Computed values

Task: estimate the SCAN+rVV10 result for tetragonal Ti<sub>8</sub>CoPd<sub>3</sub> intermetallic (space group P4/mmm) (biaxially strained by +3% in the (110) plane).
Answer: net magnetization 0.06 μB per atom

Q: What does HSE06 give for W3Ge4 (space group I4/mmm)?
A: The volume per atom is 15.0 Å3/atom.

Task: estimate the PBEsol result for Fe3PtNi4 (space group Pmmm).
Answer: ΔH<sub>f</sub> -0.05 eV per atom

Q: What does TASK give for rhombohedral barium scandium bismuth oxide (Ba<sub>2</sub>ScBiO<sub>6</sub>) (space group R-3) (cell parameters taken from Pb<sub>2</sub>ScBiO<sub>6</sub>)?
A: The theoretical energy gap is 3.08 eV.

Task: estimate the WC result for tetragonal lithium orthothiostannate (space group I-42m).
Answer: C<sub>13</sub> 14.81 GPa, C<sub>33</sub> 14.45 GPa, C<sub>44</sub> 7.94 GPa, VRH Poisson's ratio 0.285, isotropic aggregate V<sub>P</sub> 3.669 km s⁻¹ and polycrystalline shear wave velocity 2.012 km s⁻¹

Task: estimate the PBEsol result for WSe3 (space group P4/mbm) (remark: without LO-TO splitting).
Answer: highest phonon wavenumber at q = 0 (without LO–TO splitting) 345 1/cm

Task: estimate the HSE06 result for hexagonal niobium diboride (space group P6<sub>3</sub>/mmc).
Answer: DOS within ~0.4 eV of E<sub>F</sub> 0.089 states/eV per atom, aggregate Young's modulus Y (VRH) 568.6 GPa, C<sub>11</sub> 574.7 GPa, C<sub>13</sub> 130.9 GPa, C<sub>33</sub> 668.6 GPa and C<sub>44</sub> 258.0 GPa
Experiment gives NbB2 (P6/mmm) a Young's modulus of 637 GPa (298 K).

Q: What does r2SCAN give for tetragonal Fe<sub>3</sub>CoNi<sub>4</sub> intermetallic (space group P4/mmm) (cell parameters taken from Fe<sub>3</sub>CoPt<sub>4</sub>)?
A: The net magnetization is 1.76 μB per atom.